Calculated properties

## tetragonal MgGaAlTe4 (I-4, #82)
the study of doping limits (r2SCAN+rVV10, against HSE06's band edges) results
Fermi-level limit for hole doping, measured upward from the top of the valence band: 0.74 eV
n-type doping limit below the CBM: 0.67 eV
lesser of the p-type doping limit above E_V and the n-type doping limit below E_C: 0.67 eV